DFT results

## c-elemental silicon, pair made of a substitutional Pt atom and a substitutional S atom, charge +1, spin 1/2, about C1 symmetry, nucleus: Si with 4 Si at 2.35 to 2.36 Å, 5.94 Å from the atom with the most spin
PBEsol on HSE06 geometries results
remark: the isotropic part lacks core polarization
isotropic ²⁹Si hyperfine coupling a: -27.3 MHz
axial ²⁹Si hyperfine coupling b (A∥ = a + 2b): -3.39 MHz

## β-carborundum, pair made of Al at the Si position and Al at the Si position, 3C polytype, charge -1, spin 1/2, about C2v symmetry, nucleus: Si with 4 C at 1.87 to 1.90 Å, 4.78 Å from the atom with the most spin, mean of 2 alike
PBEsol on HSE06 geometries results
remark: the isotropic part lacks core polarization
isotropic ²⁹Si hyperfine coupling a: 2.00 MHz
axial ²⁹Si hyperfine coupling b (A∥ = a + 2b): -1.64 MHz